Formula	Case	Functional	Distance of the atom from the monolayer mid-plane [Å]	Bader charge of Ni [e]	Hirshfeld magnetic moment of Ni [Bohr magnetons]	Total spin moment of the cell [Bohr magnetons]	Shortest Ni–Mo distance d_min [Å]	Shortest Ni–S distance d_min [Å]
single Ni atom on unsupported pristine trigonal-prismatic (1H) monolayer MoS2 at 2% equibiaxial tensile strain	at the transition state for passing through	r²SCAN+rVV10	0.00	0.22	0.00	0	2.22	2.42